DFT results

compound, symmetry, system, method, remark, energy of formation [eV/atom]
In3GaTe4, Pm, -, PBE+D3(BJ), -, -0.27
ZnSnSi2O7, C2, -, DFT-LDA, doubtful: it includes the strain energy of another functional's geometry, -2.47
RbPb2AsBr2, P-6m2, -, PET-OMat-S (machine-learned potential), -, -0.88
Fe7Pt8Co, Cmmm, -, SevenNet-0 (machine-learned potential), -, -0.18
BaGeO3, P212121, -, r2SCAN meta-GGA, -, -2.52
Fe2CoCu, I4/mmm, -, DFT (PBEsol), -, 0.09
Hg4SSe2Te, P3m1, -, DFT (PBEsol), -, -0.16
Pb2HfZrO6, Pmm2, -, DFT (PBEsol), -, -2.54
molybdenum phosphide (MoP), Fm-3m, -, WC, -, -0.06
Au2AgInSn4, P2/m, -, PET-OMat-S (machine-learned potential), -, -0.06
Hg2SSe, R-3m, -, WC, -, -0.27
Ta3NbO10, Pm, -, DFT (PBEsol), doubtful: it includes the strain energy of another functional's geometry, -2.90
Li2AgSn, F-43m, -, DFT-LDA, -, -0.43
ZrTaNb2N4, R-3m, -, DFT (PBEsol), -, -1.38
Ti4Se4TeS3, -, sheet, PET-MAD-S 1.6 (machine-learned potential), -, -1.31
Ti3VSi4, Pmmm, -, DFT (PBE), -, -0.45